| Crystal | Space group | Case | Theory | Remark | Result |
|---|---|---|---|---|---|
| calcium pyroantimonate (Ca2Sb2O7) | Imma | - | HSE06 | - | lattice contribution to the thermal conductivity at room temperature, maximum over all directions (Boltzmann transport, HSE06) 3.28 W m⁻¹ K⁻¹; HSE06 isotope effect P = κ_pure/κ_nat − 1 on the lattice thermal conductivity at room temperature 0.21 % |
| chalcopyrite MgSnP2 | - | - | HSE06 | - | lattice contribution to the thermal conductivity at room temperature, maximum over all directions (Boltzmann transport, HSE06) 22.42 W m⁻¹ K⁻¹ |
| AgZn2GaS4 | I-42m | - | HSE06 | - | lattice contribution to the thermal conductivity at room temperature, maximum over all directions (Boltzmann transport, HSE06) 5.84 W m⁻¹ K⁻¹ |
| LaMoO3 | Pnma | temperature: 300 | HSE06 | without scattering by spins | lattice contribution to the thermal conductivity at room temperature, maximum over all directions (Boltzmann transport, HSE06) 5.55 W m⁻¹ K⁻¹; average lattice thermal conductivity without isotope scattering at room temperature from the Boltzmann transport equation using HSE06 5.26 W m⁻¹ K⁻¹; BTE-calculated a-axis lattice thermal conductivity κ_L at room temperature at the HSE06 level 5.23 W m⁻¹ K⁻¹; HSE06-BTE κ_l ∥ b at room temperature 4.85 W m⁻¹ K⁻¹; HSE06 κ_ph(300 K) along the crystallographic c axis from the Peierls–Boltzmann equation 5.55 W m⁻¹ K⁻¹ |